Simulation summary

Formula; Symmetry; System; Theory; Remark; Result
cubic ruthenium aluminide (RuAl); Pm-3m; step (edge ∥ [011]) on the (100) surface (Al termination), unreconstructed, one layer high, from the vicinal (5 -1 1) surface with terraces 10.5 Å wide, second lowest-energy edge termination in PBEsol at midway chemical potentials, whose least coordinated atom is Al with 4 neighbours, with 1 more Al atom per period than the crystal and its terraces would have; RPBE on rescaled PBEsol geometries; such dipoles came out smaller than the few measured ones; step dipole per period along the edge (positive values lower the work function) -0.674 D
InGaZnO4 in a low-density amorphous state at 4.75 g/cm³; -; "O atom (of a hydroxyl; neighbours Zn at 2.21 Å (which has 4 O), In at 2.26 Å (6 O), In at 2.43 Å (6 O); H at 0.973 Å; 0.97 Å from the defect) at interstitial H (charge +1; as a hydroxyl; nearest metals Zn at 2.6 Å, In at 2.6 Å, In at 2.7 Å, Ga at 3.3 Å and Ga at 3.6 Å), 1 eV broadening, energies calibrated against the measured ZnO peak"; LAK with a full core hole on r2SCAN geometries; "such values missed their lab check; a learned potential made the glass; includes a lasting rearrangement of the glass"; "rising-edge energy at 0.25 Mb in the O K-edge absorption spectrum 533.17 eV; normalized first moment of the O K-edge XAS spectrum over 528–548 eV 538.58 eV; O K-edge XANES peak energy (peak 1 of 2) 535.3 eV; energy of the 2nd of 2 maxima in the oxygen K-edge X-ray absorption spectrum 538.0 eV"
clean Si0.25Ge0.75(001)-2×1; -; band of the Si-H stretch of SiH3 bonded to Si (one mode per cell) at the reacting site after the step SiH4(g) → SiH3* + H* (at the two atoms of one dimer (bare Si and bare Si)), supercell cross-section 2.5 nm²; r2SCAN+rVV10; "not checked against measurements; this method's intensities are noisy on Si and Ge, and weak ones by twofold or more; the product may have lower forms"; IR intensity per cell with the field normal to the surface 20 km/mol
the gas-phase dissociative electron attachment e⁻ + Co(NO) → Co + NO⁻; -; -; r2SCAN-D4//ωB97X-D3(BJ); "not checked against measurements; the double hybrid and the other functionals disagree; a ground state's spin is unsure; lacks the spin-orbit correction"; thermochemical onset at 0 K 1.50 eV
aqueous conversion of [SnF(H2O)3]⁺ (distorted seesaw, singlet) to [SnF(H2O)4]⁺ (square pyramidal, singlet); -; equation balanced using liquid H2O; ωB97M-V/SMD//B3LYP-D4 with no outer waters; not checked against measurements; standard free energy change ΔG° at 25 °C 9.2 kJ/mol
BN; F-43m; interstitial B, charge 0, spin 1/2, about C2v symmetry, nucleus: B with 1 N at 1.28 Å and 2 B at 1.55 Å, part of the defect, 1.28 Å from the atom with the most spin; PBEsol on HSE06 geometries; -; "¹¹B isotropic HFCC -29.2 MHz; ¹¹B anisotropic hyperfine constant b (A∥ = a + 2b) 17.2 MHz; CQ(¹¹B) 6.21 MHz; Voronoi spin population of the atom 0.118 electrons"
amorphous In-Ga-Zn oxide (In:Ga:Zn = 1:1:2); -; "In atom (with a share of the trapped electrons; neighbours O at 2.13, 2.18, 2.22 and 2.25 Å; nearest metal Ga at 2.86 Å; 1.76 Å from the defect) at an O vacancy (charge 0; the missing O was bonded to 1 In, 1 Ga and 1 Zn; nearest metals Ga at 1.4 Å, In at 1.8 Å, Zn at 2.4 Å, Zn at 3.2 Å and Zn at 3.3 Å)"; LAK on r2SCAN geometries; "such values missed their lab check, which had only other elements; a learned potential made the glass"; "quadrupole coupling constant C_Q of ¹¹⁵In 333 MHz; quadrupolar asymmetry 0.18"
an isolated pair of neutral Ge and Sr atoms; -; lowest electronic state found; scalar-relativistic r2SCAN; -; "highest occupied molecular orbital (HOMO) energy at r = 0.3 Å -4.36 eV; highest occupied molecular orbital (HOMO) energy at r = 0.35 Å -4.75 eV; highest occupied molecular orbital (HOMO) energy at r = 0.4 Å -2.19 eV; highest occupied molecular orbital (HOMO) energy at r = 0.45 Å -3.55 eV; highest occupied molecular orbital (HOMO) energy at r = 0.5 Å -4.35 eV; highest occupied molecular orbital (HOMO) energy at r = 0.6 Å -4.03 eV"
the aqueous oxidation of the Si-Si bond of Si(SiH3)2(OH)-SiH3 (a cluster model of silicon) by peracetic acid; -; 3 further explicit waters, etchant at 1 mol/L, multistep oxidation; r2SCAN-D4/SMD//B3LYP-D4; "this method missed its lab check; the change with temperature is unreliable"; per-bond log10 TST rate (rate in s⁻¹) for 1 M etchant at T = 80 °C -0.4
the gas-phase reaction MoO2Br2 + SiH(OSiH3)3 → Mo(OSi(OSiH3)3)(OH)Br2; -; "second reactant: a molecular model of a hydride; surface modeled: silica"; transition-state theory with Eckart tunneling on PBE0-D3(BJ)//ωB97X-D3(BJ); "not checked against measurements; needs a change of spin, so may be far slower"; "log10 of the high-pressure rate constant k∞ (cm³ molecule⁻¹ s⁻¹) on the singlet potential energy surface at T = 100 °C -37.9; log10 of the high-pressure rate constant k∞ (cm³ molecule⁻¹ s⁻¹) on the singlet potential energy surface at T = 200 °C -33.3; log10 of the high-pressure rate constant k∞ (cm³ molecule⁻¹ s⁻¹) on the singlet potential energy surface at T = 300 °C -30.3; log10 of the high-pressure rate constant k∞ (cm³ molecule⁻¹ s⁻¹) on the singlet potential energy surface at T = 400 °C -28.2"
alpha-arsenic triselenide; -; phosphorus interstitial defect; DD-RSH-CAM; -; "nearest-neighbour distance dNN of P (neighbour: Se), charge +3 2.25 Å; nearest-neighbour distance dNN of P (neighbour: Se), charge +1 2.25 Å; nearest-neighbour distance dNN of P (neighbour: Se), charge -1 2.22 Å; nearest-neighbour distance dNN of P (neighbour: Se), charge -3 2.31 Å"
Cl2-adsorbed hydroxylated m-ZrO2 (-111) surface, 4.5 bridging OH groups/nm²; -; coverage 0.75 × 10¹⁴ cm⁻², molecular state; HSE06-D3//r2SCAN+rVV10; "not checked against measurements; at best metastable, as a reacted form is lower in r2SCAN+rVV10; a bond of the surface opens"; adsorbate binding energy Eb (more negative = stronger binding) -0.79 eV